Calculated properties

HSEsol predicts that Y2ScN3(11-20) [#164] (10.0 Å thick film) has an electron affinity of 2.01 eV. DFT (r2SCAN) predicts that RuPd3Ge4 [#6] has a Ge–neighbour distance averaged over the 8 closest atoms of 2.641 Å.